First-principles data

Crystal  Space group  System  measured  Method  Remark  Result
Cd3SbI3  Pm-3m  -  -  GGA-PBEsol  -  formation enthalpy -0.38 eV per atom
LiScZr2O6  R3  -  -  vdW-DF  -  formation enthalpy -3.49 eV per atom
Ba3Tb2O5Cl2  I4/mmm  -  -  GGA-PBEsol  -  Voigt–Reuss–Hill shear modulus 31.19 GPa; VRH-averaged elastic modulus E 81.81 GPa; c11 128.2 GPa; c12 72.26 GPa; c13 40.29 GPa; c33 102.2 GPa
NiTa2Ge2  C2/m, monoclinic  -  -  r²SCAN  -  formation enthalpy -0.33 eV per atom
VRhAu  I4mm  -  -  r²SCAN  -  formation enthalpy -0.20 eV per atom
ScZr5Co6  Immm, orthorhombic  nonmagnetic calculation  -  GGA-PBEsol  -  average volume per atom 15.3 Å3/atom
ZnTiH6  R-3m, rhombohedral  -  -  r²SCAN  -  D(E) averaged from about 0.2 eV below to about 0.2 eV above E_F 0.288 states/eV per atom
La2CuAu3Sn4  P-4m2, tetragonal  ε_biax = +1.6% in the (110) plane  -  r²SCAN  -  average volume per atom 24.2 Å3/atom
Mo2NiCuAl6  Amm2, orthorhombic  -  -  PET-OMat-S (machine-learned potential)  -  average volume per atom 14.3 Å3/atom
Cs2Rh2NiS4  Cmme, orthorhombic  ε_biax = -0.8% in the (001) plane  -  GGA-PBEsol  -  average volume per atom 24.0 Å3/atom
TaSn2S3Se3  P3m1, trigonal  -  -  rev-vdW-DF2  -  D(E) averaged from about 0.2 eV below to about 0.2 eV above E_F 0.286 states/eV per atom
yttrium sesquisulfide  Fddd, orthorhombic  -  Y2S3 (P21/m): refractive index 2.61 (at 589 nm, only one index listed)  r²SCAN  -  absorption edge at α = 10 μm⁻¹ 3.049 eV; optical reflectivity at a wavelength of 589 nm 19.95 %; real part of the complex refractive index at 589 nm 2.614; imaginary part of the refractive index at 589 nm 0.000; real part of the complex refractive index at 193 nm 2.254; imaginary part of the refractive index at 193 nm 1.553
MnNi5Cu6  Immm, orthorhombic  -  -  GGA-PBEsol  -  frequency of the lowest Γ-point optical mode (negative values denote imaginary frequencies) 124.3 1/cm
SrNiCuSi  P6_3mc, hexagonal  uniaxially strained by -0.8% along [11-20]  -  r²SCAN  -  average volume per atom 18.8 Å3/atom
lead oxalate  C2/c, monoclinic  at the lattice parameters of SnC2O4  -  DFT-LDA  -  computed direct gap E_g,dir 2.811 eV
Sc2CoGaGe  C2/m  on the lattice of Sc2CoSiGe  -  DFT-LDA  -  D(E) averaged from about 0.2 eV below to about 0.2 eV above E_F 0.699 states/eV per atom
HF3  P21/m  -  -  rev-vdW-DF2  -  50th-percentile optical transition energy 9.622 eV
TlTaF8  Amm2  -  -  WC  -  effective mass of electrons 0.43 mₑ
Cu2MoCl6  R-3, rhombohedral  ε_biax = -1.5% in the (0001) plane  -  r²SCAN+D3(BJ)  -  cell length a 6.110 Å; cell parameter along the c axis 17.51 Å; mass density 3.834 g/cm^3; mean nearest-neighbour distance 2.223 Å; shortest Cl nearest-neighbour distance 2.200 Å; longest Cl–neighbour distance in the first coordination sphere 2.404 Å
InAl2  P-3m1, trigonal  -  -  r²SCAN  without LO-TO splitting  top zone-centre optical mode 269 1/cm
Ti3NbC2N2  R-3m  -  -  PET-OMAD-S (machine-learned potential)  -  bulk modulus B 257 GPa
YFeB  P4/nmm, tetragonal  -  -  PBEsol+DMFT  -  largest persistent d-electron local moment in the paramagnet 0.442 Bohr magnetons; largest equal-time local magnetic moment of any d shell 1.760 Bohr magnetons; quasiparticle mass renormalization 1.336
CdZn5S5Se  P3m1, trigonal  -  -  PET-OMAD-S (machine-learned potential)  -  bulk modulus B 70 GPa
zircon-type lutetium orthovanadate  I4_1/amd, tetragonal  -  -  AM05  -  hole conductivity effective mass (directional harmonic mean) 5.491 mₑ